First-principles data

We ran BEEF-vdW on Hg3MgS4 [#38] (strained +2.4% in shear between [001] and [010]) and found that its strain energy is 1.062 meV per atom and its shear stress is 0.532 GPa.
When Ni2In-type SrH2 is calculated with HSE06 hybrid DFT, the calculated band-gap energy is 2.2 eV.